DFT results

formula, symmetry, system, functional, remark, theoretical smallest direct gap [eV]
ordered CdS0.2Se0.2Te0.6, R3m, "+1.6% uniaxial strain along [0001], other dimensions held", DFT (PBEsol), doubtful: the gap is so narrow that the bands may be crossed or inverted, 0.043